CoAu2Ni2 in I4mm by r2SCAN meta-GGA (remark: doubtful: it includes the strain energy of another functional's geometry) -> heat of formation 0.14 eV per atom
PbMgS2 in I-42d by HSE06 hybrid DFT -> calculated Eg 1.82 eV
Ba2Mg4AlSn3 in P-4m2 by DFT (PBEsol) -> cell volume per atom 27.7 Å3/atom
ordered Sr0.5Ca1.5CoAgN in Fmmm by DFT (PBEsol) (remark: without LO-TO splitting) -> highest phonon wavenumber at q = 0 (without LO–TO splitting) 847 cm⁻¹
Pt2AgAuGa4 in Pm, biaxial ε∥ = +1%, (010) plane by HSE06 hybrid DFT -> calculated Eg 0.00 eV
CeNiAlGa3 in Cmcm by r2SCAN meta-GGA -> density of states within about 0.4 eV of the Fermi energy 1.304 states/eV per atom
MgScNO in Pbcm, at 4.5 GPa by DFT-LDA -> calculated Eg 1.37 eV
Co2Ir3Al4 in Pmmm, 120° magnetic spiral by DFT (PBEsol) (remark: doubtful) -> ΔE with respect to the parallel-spin start 37.25 meV per Co atom
Na2ZnSnSe4 in I-42m, at 2 GPa by DFT (PBEsol) -> reciprocal of the direction-averaged inverse hole effective mass 0.547 m_e
Ga5AlN6 in Pmm2 by r2SCAN meta-GGA -> polycrystalline transverse sound velocity 4.505 km s⁻¹, Debye temperature derived from elastic moduli 665.0 K
Fe4CoNi2 in Fmm2 by DFT (PBEsol) -> maximum distance from Co to its first-shell neighbors 2.423 Å
CaSiF6 in R-3, +2% [0001] uniaxial strain, lateral dimensions fixed by HSE06 hybrid DFT -> strong-absorption edge at α = 10 × 10⁴ cm⁻¹ 10.94 eV, reflectance at 589 nm 1.650 %, n(589 nm) 1.295, extinction coefficient κ (λ = 589 nm) 0.000, n(193 nm) 1.331, extinction coefficient κ (λ = 193 nm) 0.000
NbMn2O6 in C2/m by rVV10 -> heat of formation -2.04 eV per atom
BaSr4SnS6 in C2/m by r2SCAN meta-GGA -> strong-absorption edge at α = 10 × 10⁴ cm⁻¹ 3.283 eV, reflectance at 589 nm 19.01 %, n(589 nm) 2.546, extinction coefficient κ (λ = 589 nm) 0.000, n(193 nm) 1.950, extinction coefficient κ (λ = 193 nm) 1.196
BaCuSeF in P4/nmm, on the lattice of SrCuSeF by DD-r2SCANH -> calculated minimum vertical band gap 2.819 eV; vs experiment: BaCuSeF (P4/nmm): band gap 3.0 eV (298 K, bulk sample, undoped)
Ba3Sc2HfO9 in P-3m1, biaxial ε∥ = +0.5%, (0001) plane by vdW-DF-cx -> density of states within about 0.4 eV of the Fermi energy 0.798 states/eV per atom, strain energy 0.331 meV per atom, mean in-plane stress σ∥ (positive = tensile) 1.197 GPa